Simulation summary

We ran rev-vdW-DF2 on the reaction Pt(CH3)2(cod)* + H* → Pt(CH3)(cod)* + CH4* on Si-terminated PtSi(011) (axes b < a < c) (cod: 1,5-cyclooctadiene) and found that its Pt-C separation at the saddle point for the dissociating bond is 2.24 Å, its C-H bond length in the transition state (forming bond) is 1.78 Å, its ν‡ (magnitude of the imaginary frequency, fixed slab) is 785 1/cm, its transition-state net Bader charge of the adsorbate is -0.92 e and its ZPE correction to the forward barrier is 0.00 eV.